DD-PBE0 on HSE06 geometries predicts that Ge on Si's site next to a vacancy of Si in diamond cubic Si [Fd-3m] (charge -1, spin 3/2, about C3v symmetry, nucleus: Si with 4 Si at 2.36 to 2.37 Å, 6.54 Å from the atom with the most spin, mean of 3 alike) (remark: the ground state is unsure) has a net spin on the atom (in its Voronoi cell) of 0.031 electrons.
HSE06 predicts that a vacancy–hydrogen defect pair (V_{Ga}–H_{i}) in β-gallium sesquioxide (charge -1, spin 1/2, on the Ga site with 4 O at a mean 1.84 Å, about Cs symmetry, nucleus: Ga with 6 O at 1.92 to 2.09 Å, 1.98 Å from the atom with the most spin, mean of 2 alike) (remark: the isotropic part lacks core polarization) has an isotropic ⁶⁹Ga hyperfine coupling a of -85.1 MHz and an axial ⁶⁹Ga hyperfine coupling b (A∥ = a + 2b) of -0.70 MHz.
r2SCAN+rVV10 predicts that vacancy-compensated Ca-doped HfO2 (monoclinic, P21/c) with 3.12% Ca on cation sites and 1.56% vacancies on O sites (clamped to the polar phase's (001) plane at +2% biaxial strain, in its own lowest orientation, one quasi-random Hf31CaO63 cell) has a mean Born effective charge of Ca of 2.54 e, a mean Born effective charge of Hf of 5.11 e and a mean Born effective charge of O of -2.55 e.
r2SCAN predicts that an O atom (bonded to 3 Ga; 3.73 Å from the defect) at an O vacancy holding one H (charge -1; as H on metal; the missing O was bonded to 3 Ga; nearest metals Ga at 1.6 Å, In at 1.8 Å, Ga at 2.1 Å, Ga at 3.1 Å and Ga at 3.4 Å) in amorphous In-Ga mixed oxide with a molar In-to-Ga ratio of 1:5 (remark: such values missed their lab check; a learned potential made the glass; metals trap two of the electrons, and in HSE06 such forms are almost never as stable as charge +1) has a quadrupole coupling C_Q of ¹⁷O of 6.59 MHz and a field-gradient asymmetry η of 0.21.
scalar-relativistic r2SCAN gives a pair of neutral S and Hg atoms in vacuum (lowest electronic state found, positive if the Hg end is positive) a dipole moment (0.3 Å apart) of 4.54 D, a dipole moment (0.35 Å apart) of 4.88 D, a dipole moment (0.4 Å apart) of 5.07 D, a dipole moment (0.45 Å apart) of 4.93 D, a dipole moment (0.5 Å apart) of 4.41 D and a dipole moment (0.6 Å apart) of 2.51 D.
LAK on r2SCAN geometries gives an O atom (neighbours Zn at 1.97 Å (which has 3 O), Zn at 1.99 Å (4 O), In at 2.18 Å (6 O), In at 2.26 Å (6 O); 3.05 Å from the defect) at an O vacancy (charge +1; the missing O was bonded to 3 In and 1 Zn; nearest metals Zn at 1.7 Å, In at 2.1 Å, In at 2.4 Å, In at 2.7 Å and In at 3.4 Å) in amorphous InGaZnO_x (In/Ga/Zn molar ratio 3/1/2) (remark: a learned potential made the glass; it may ionize in a larger cell; this form is never the stable one in HSE06) a net s spin on the atom (in its PAW sphere) of 0.007 electrons and a net p spin on the atom (in its PAW sphere) of 0.049 electrons.
r2SCAN+rVV10 with PBEsol's Born charges and ε∞ gives Hf-substituted perovskite SrTiO3 (5 Hf on Ti sites per 8 formula units) (one quasi-random cell, stress-free, space group P1, pseudocubic axes a ≤ b ≤ c, single domain at 0 K and fixed strain) (remark: this method missed its lab check; the cell is polar, so this may be a frozen ferroelectric's response; omits the quantum motion that keeps real SrTiO3 non-polar) a mean static permittivity of 44.9, a static permittivity along a of 41.2, a static permittivity along b of 43.8 and a static permittivity along c of 49.7.
PBE0-D3(BJ) on r2SCAN+rVV10 geometries predicts that the reaction Si-N + H2O → Si-OH + H-N of one molecule with one Si-N bond in non-crystalline Si4O5N2 (at one 1.73 Å bond picked as typical, with the attacked Si bonded to 2 O and 2 N, and the leaving N to 3 Si at angles of 107° and 129° to the bond) (remark: barely checked against measurements; a learned potential made the glass; probably about 0.2 eV too low, to judge by coupled cluster on molecules; the attacked bond doesn't fully break) has a transition-state energy (relative to the free gas and the empty glass) of 1.33 eV.
rev-vdW-DF2 on r2SCAN+rVV10 geometries predicts that single Pt atom on freestanding pristine monolayer 1T-SnS2 (remark: the same calculation in r2SCAN+rVV10 missed its lab check) has a binding energy (at its deepest site, against the free atom, positive if bound) of 4.98 eV and an energy relative to the free atom (at the transition state for passing through) of -2.73 eV.
HISS + transition-state theory with a kT/h prefactor predicts that a regular O atom near the interface of amorphous Al2O3 on amorphous InGa3Zn2O8 (0.7 Å into the amorphous Al2O3 from interface 1, total charge +1, reaction: O-H → H on another O, sought towards the channel's middle) (remark: one path at one site in one model; not checked against measurements) has a log10 of the zero-point-corrected reverse rate per second (at 125 °C) of -7.1 and a log10 of the zero-point-corrected reverse rate per second (at 400 °C) of 1.3.
CCSD(T)//ωB97X-D3(BJ) gives the gas-phase dissociative electron attachment e⁻ + MeNO2 → CH2NO2⁻ + H (parent molecule: nitromethane) (remark: not checked against measurements) a thermochemical threshold energy at 0 K of 1.85 eV.
ωB97M(2)//PBE0-D3(BJ) gives the gas-phase reaction WF5(NHtBu) → WF5 + NHtBu (remark: not checked against measurements) a bond dissociation enthalpy at 298 K of 328.7 kJ/mol.
PBEsol predicts that diffusion of the Si self-interstitial along the (211) twin boundary in C11b MoSi2 (remark: not checked against measurements) has a segregation energy from the same defect in bulk MoSi2 (negative if bound) of -3.98 eV.
PBEsol predicts that Zn-doped rocksalt AlN with 18.8% cation substitution and charge-compensating vacancies on 6.25% of the nitrogen sites (stress-free, one quasi-random Al39Zn9N45 cell) (remark: the same calculation in r2SCAN+rVV10 missed its lab check) has an energy relative to the wurtzite phase of 225.9 meV per formula unit.
LAK gives Y2Ni12As7 [No. 174] (r2SCAN structure) a ballistic conductance per area (across the (0001) plane) of 0.402 ×10¹⁵ S/m², a ballistic conductance per area (across the (10-10) plane) of 0.177 ×10¹⁵ S/m², a ballistic conductance per area (across the (11-20) plane) of 0.179 ×10¹⁵ S/m² and a ballistic conductance per area (across the (10-11) plane) of 0.379 ×10¹⁵ S/m².
r2SCAN+rVV10 predicts that the reaction O-H* + Ta(NMe2)5 → O-Ta(NMe2)4* + HNMe2 (Ta(NMe2)5 = pentakis(dimethylamido)tantalum) at a full inhibitor layer of bis(dimethylamino)dimethylsilane (bound by SiMe2(NMe2)2 + H* → SiC4H12N* + C2H7N; 2.1 per nm²) on non-crystalline SiO2 with 4.1 surface OH groups per square nanometer (1.45 nm² cell) (remark: not checked against measurements; an unconfirmed saddle; one patch of a glass that a learned potential made; the slab has a lower form) has a transition-state energy (relative to the separated reactants) of 0.29 eV, an activation barrier (from the adsorbed state) of 1.10 eV and a shift of the transition-state energy by the inhibitor (inhibited less uninhibited surface, each at its best site) of 1.51 eV.
HSE06 ΔSCF on r2SCAN geometries gives the O atom (of those within 4 Å) whose 1s level changes most at interstitial H (charge -1) in amorphous In-Ga-Zn oxide (In:Ga:Zn = 1:1:2) (remark: not checked against measurements; a learned potential made the glass; some sites include a lasting rearrangement of the glass; most sites probably have a lower form) a scatter (1σ) of the core-level O 1s binding-energy shift (over 21 sites) of 0.34 eV.
PBEsol on r2SCAN geometries gives vacancy-mediated palladium diffusion in nickel monoaluminide [No. 221] (on Ni's site, paired with a vacancy of Ni) (remark: not checked against measurements; an upper bound; activation energies built on it missed their lab check) a migration barrier (in all three dimensions) of 2.61 eV and a top of the highest hop in which the guest moves (above the lowest guest-vacancy pair) of 2.49 eV.
r2SCAN on r2SCAN+rVV10 geometries predicts that a surface O atom (bonded to 2 H and Hf; donating an H bond to O; 0.4 Å above the adsorbate-free surface's top heavy atom) beside reacted HCOOH (split into CHO2 (on Hf) and H (on O)) on OH-terminated m-HfO2(-111) (terminal OH: 2.3 nm⁻², bridging OH: 2.3 nm⁻²) (coverage 0.76 per nm²) (remark: other products may be lower) has a Bader charge of O (ground state) of -1.33 e and a Bader charge of O (with the core hole, counting its charge) of -0.88 e.
CCSD(T)//ωB97X-D3(BJ) predicts that the gas-phase dissociative electron attachment e⁻ + SnO(OH)2 → SnO(OH)⁻ + OH (remark: not checked against measurements) has a thermochemical threshold energy at 0 K of 0.18 eV.
rev-vdW-DF2 gives atomic H adlayer on Co/Si-terminated CoSi(100) (1.17 nm² cell) (remark: not checked against measurements) a mean formation energy per adsorbate (20.5 per nm², against H2(g)) of -0.13 eV.
PBEsol + Landauer transport predicts that the asymmetric 41.0° grain boundary (1 -11 7)/(3 -3 1) (Σ57) in fluorite NiSi2 (remark: the same calculation in r2SCAN missed its lab check on pure metals' clean boundaries) has a specific resistance of 3.03 fΩ m², a mean electron reflection probability (incident from the (1 -11 7) grain) of 63.6 %, a mean electron reflection probability (incident from the (3 -3 1) grain) of 64.6 % and a Landauer conductance per area of 0.2114 ×10¹⁵ S/m².
r2SCAN with a full core hole predicts that an O atom (neighbours In at 2.11 Å (which has 6 O), In at 2.12 Å (5 O), In at 2.25 Å (5 O), In at 2.26 Å (6 O)) in amorphous In-Ga mixed oxide with a molar In-to-Ga ratio of 3:1 (defect-free, quenched sample 1, 1 eV broadening, energy scale calibrated to ZnO's measured peak) (remark: such values missed their lab check; a learned potential made the glass) has an onset of the O K-edge absorption (where the cross-section reaches 0.25 Mb) of 531.46 eV, a centroid of the O K-edge absorption (over 528 to 548 eV) of 538.43 eV, a peak energy of the O K-edge absorption (1st of 4 peaks) of 533.2 eV, a peak energy of the O K-edge absorption (2nd of 4 peaks) of 538.3 eV, a peak energy of the O K-edge absorption (3rd of 4 peaks) of 541.5 eV and a peak energy of the O K-edge absorption (4th of 4 peaks) of 547.0 eV.
TASK gives oxygen-vacancy–hydrogen complex near the interface of an amorphous SiO2 film on amorphous InGaZnO4 (1.3 Å into the amorphous InGaZnO4 from interface 1) (remark: one site in one model; shallow levels aren't counted; the passivant doesn't stay bonded at the defect; includes a wider rearrangement of the stack) a stable charge with the Fermi level at the VBM of amorphous InGaZnO4 of 3 e and a stable charge with the Fermi level at the CBM of amorphous InGaZnO4 of 1 e.